First-principles data

We ran r2SCAN on WCoNi2 [I4/mmm] and found that its formation energy from the elements is 0.03 eV per atom.
We ran r2SCAN on Nb2S3 [P-6m2] and found that its formation energy from the elements is -1.22 eV per atom.
We ran r²SCAN+U on Ca2MnMoO6 [P21/c] and found that its formation energy from the elements is -2.65 eV per atom.
When Ba2SrO2(O2) [P4/nmm] is calculated with r2SCAN, the formation energy from the elements is -2.50 eV per atom.
We ran HSE06+D3 on PtTeO3 [Pnma] and found that its formation energy from the elements is -0.65 eV per atom.
When Ba5Hf12N18 [P-31m] is calculated with r2SCAN, the formation energy from the elements is -1.70 eV per atom.
We ran r2SCAN on Tl2Sc6N3S2 [P-3m1] and found that its formation energy from the elements is -1.66 eV per atom.
When Rb2PbTi2O6 [I4/mmm] is calculated with r2SCAN, the formation energy from the elements is -2.52 eV per atom.
When Zr5AgHg2 [I4/mmm] is calculated with r2SCAN, the formation energy from the elements is -0.12 eV per atom.
When KRhSe2 [R-3m] is calculated with r²SCAN+rVV10, the formation energy from the elements is -0.87 eV per atom.
We ran r²SCAN+rVV10 on TlSi9 [R-3m] (no spin) and found that its formation energy from the elements is 0.05 eV per atom.
When NaGaTaN3 [P63mc] is calculated with r2SCAN, the formation energy from the elements is -0.89 eV per atom.
We ran r²SCAN+rVV10 on CsRh4Pd6Zn4As4 [I4/mmm] and found that its formation energy from the elements is -0.56 eV per atom.
When GdHf16V(CN2)9N18 [P3] is calculated with r2SCAN, the formation energy from the elements is -1.26 eV per atom.
When HgAl2S3 [P-3m1] is calculated with r2SCAN, the formation energy from the elements is -1.01 eV per atom.
We ran r2SCAN on NbSiSb [P4/nmm] and found that its formation energy from the elements is -0.46 eV per atom.
We ran r²SCAN+rVV10 on NiZnAs [F-43m] and found that its formation energy from the elements is -0.26 eV per atom.
When K3Zn2As2 [R-3m] is calculated with rev-vdW-DF2, the formation energy from the elements is -0.41 eV per atom.
We ran r²SCAN+U on La7BiNi8O16(O2)8 [P1] and found that its formation energy from the elements is -1.76 eV per atom.
When Y3BiS6 [Ia-3] is calculated with r2SCAN, the formation energy from the elements is -1.90 eV per atom.
When Zr3InN [Cmcm] is calculated with r²SCAN+rVV10, the formation energy from the elements is -1.10 eV per atom.
We ran r2SCAN on RaAcS2 [Fd-3m] and found that its formation energy from the elements is -2.27 eV per atom.
When CaBi7V8O32 [P1] is calculated with r2SCAN, the formation energy from the elements is -2.17 eV per atom.
We ran r2SCAN on LiMgCdAlO4 [Pc] and found that its formation energy from the elements is -2.50 eV per atom.